Calculated properties

* wurtzite ZnO (P6_3mc), vacancy-mediated S diffusion on the O sublattice, path: the lowest for long-range travel within one plane, charge +2: r²SCAN (remark: a rival form or path lies close; not checked against measurements) ΔVm (> 0 if the migration barrier rises under compression) -4.6 Å^3, ∂Em/∂ε_biax in the (001) plane, tensile strain positive 81 meV/%, smallest signed change in migration barrier per unit tensile strain over all orientations, uniaxial stress along [100] -20 meV/%, largest (most positive) strain coefficient of the migration energy among orientations, under uniaxial tension along [100] 89 meV/%
* amorphous In-Ga oxide (In:Ga = 1:5), O atom (bonded to 4 Ga; 2.24 Å from the defect) at an O vacancy (charge +2; the missing O was bonded to 3 Ga; nearest metals Ga at 1.6 Å, Ga at 2.0 Å, Ga at 2.1 Å, In at 2.9 Å and Ga at 3.6 Å): LAK on r²SCAN geometries (remark: such values missed their lab check; a learned potential made the glass) ¹⁷O NMR quadrupolar coupling parameter C_Q 3.72 MHz
* Ru (P6_3/mmc), periodically ordered alloy containing 1 Cr_Ru per 16 Ru lattice sites, charge-neutral Ru15Cr cell with P-6m2 symmetry, under [0001] uniaxial tensile stress, remaining stresses zero: r²SCAN tensile Cauchy stress σ at a strain of 1% 5.29 GPa, tensile Cauchy stress σ at a strain of 2.5% 12.7 GPa, tensile Cauchy stress σ at a strain of 5% 23.6 GPa, tensile Cauchy stress σ at a strain of 7.5% 32.4 GPa, tensile Cauchy stress σ at a strain of 10% 36.8 GPa, tensile Cauchy stress σ at a strain of 12.5% 37.0 GPa
* hydroxylated monoclinic HfO2(-111), with 2.3 terminal OH and 2.3 bridging OH per nm², band of the bend of OH bonded to two Hf (the higher in wavenumber of 2 such; one mode per cell) at the reacting site before the step O-H* + AlMe3 → O-AlMe2* + CH4, 1.3 nm² cell: rev-vdW-DF2 (remark: not checked against measurements) infrared intensity per cell for polarization perpendicular to the surface 0.2 km/mol
* polar orthorhombic Hf0.25Zr0.75O2 (space group 29) with cation-site Ga at 6.25% and compensating O vacancies on 1.56% of the O sublattice, zero pressure, one Zr23Hf7Ga2O63 SQS: r²SCAN+rVV10 average Bader charge of Ga 2.01 e, average Bader charge of Zr 2.69 e, average Bader charge of Hf 2.73 e, average Bader charge of O -1.35 e
* AlAs:Cd (F-43m, N_Cd = 3.4×10²⁰ cm⁻³, 1.56% of Al sites), neutral dopants on a regular lattice, r2SCAN cell of the dopant-free crystal, SOC off: TASK on r²SCAN geometries (remark: not checked against measurements; its carriers are neither clearly free nor bound) dopant-induced CB edge shift (host-core reference) 0.028 eV, remaining spectral weight at the bottom of the conduction band 99 %, atom-projected weight of Cd at the conduction band edge EC 0.7 %
* non-crystalline In–Ga–Zn oxide with [In]:[Ga]:[Zn] = 2:1:3, Zn atom (bonded to 4 O; 3.86 Å from the defect) at an O vacancy (charge 0; the missing O was bonded to 2 In, 1 Ga and 1 Zn; nearest metals In at 2.3 Å, In at 2.4 Å, Zn at 2.5 Å, Ga at 3.0 Å and Zn at 3.2 Å): r²SCAN (remark: not checked against measurements; a learned potential made the glass; with the core hole its sign may differ) initial-state contribution to the Zn 1s binding energy shift from the average over Zn atoms in the defect-free film -0.38 eV, Zn 1s binding energy shift in the initial-state approximation, relative to the same atom without the defect 0.01 eV
* Ru(CH3C(O)CHC(CH2)O)(acac)(CO)2 adsorbed on Al/Ru-terminated RuAl(110), acac: acetylacetonate: rev-vdW-DF2 net Bader charge of the adsorbate -3.31 e, work-function difference between the surface with and without the adsorbate, one adsorbate per 1.77 nm² -0.59 eV, harmonic ν_max of the adsorbate 3092 cm⁻¹
* hydroxylated (001) face of anatase-phase TiO2 bearing 4.7 terminal OH groups per square nanometer, O atom (in C11H19O2Ti; bonded to C and Ti) of the adsorbed product of the step O-Ti(C5Me5)(OMe)2* + H2O → O-Ti(C5Me5)(OH)(OMe)* + MeOH (earlier: Ti(C5Me5)(OMe)3 binds at O-H and loses OMe as MeOH), adsorbed at an areal density of 0.78/nm²: PBEsol ΔSCF on r²SCAN+rVV10 geometries (remark: its lab check passed, but had no case like this; the real surface's full reconstruction is left out; the product may have lower forms) binding energy Eb of the oxygen 1s level with respect to the vacuum level of the surface without adsorbates (calibrated to one measured line) 537.01 eV, ΔBE(O 1s) vs. the substrate peak 1.33 eV
* non-crystalline In–Ga–Zn oxide with [In]:[Ga]:[Zn] = 10:1:1, Ga atom (bonded to 4 O; 3.91 Å from the defect) at an O vacancy (charge +2; the missing O was bonded to 4 In; nearest metals In at 2.2 Å, In at 2.4 Å, In at 2.7 Å, In at 2.8 Å and In at 3.5 Å): HSE06 on r²SCAN geometries (remark: such values missed their lab check; a learned potential made the glass) C_Q(⁷¹Ga) -16.7 MHz
* MoC (P-6m2), Ag diffusion via vacancies, on the Mo sublattice, in a pair with one Mo vacancy: r²SCAN (remark: not checked against measurements; activation energies built on it missed their lab check) migration energy in the (001) plane 3.43 eV, upper bound on the migration barrier for three-dimensional diffusion 3.67 eV, highest saddle-point energy for solute jumps, relative to the most stable solute–vacancy pair 2.52 eV
* the reaction Si3H8* → SiH3SiHSiH3* + H* on Si-terminated C54-TiSi2(111) precovered with 3.7 N(CH3)2 per nm², 1.36 nm² cell: optB88-vdW//rev-vdW-DF2 (remark: the same calculation in rev-vdW-DF2 missed its lab check on clean surfaces' barriers; an adsorbed state may be short-lived; it may split as it lands; the layer rearranges into a higher form than its reference, and a lower one may exist) intrinsic activation energy of the surface step, from the adsorbed reactant 0.65 eV